r2SCAN on r2SCAN+rVV10 geometries gives a surface Y atom (bonded to 5 O, and to O of the adsorbate; 0.8 Å below the adsorbate-free surface's top heavy atom) beside reacted hexafluoroacetylacetone (enol) (split into C5HF6O2 (on Y) and H (on O)) on bixbyite Y$_2$O$_3$ exposing an adsorbate-free (111) plane (areal coverage of 0.52 per square nanometer) (remark: other products may be lower) a ground-state Bader charge of Y of 2.22 e and a q$_{Bader}$(Y) with the core hole (hole charge included) of 2.53 e.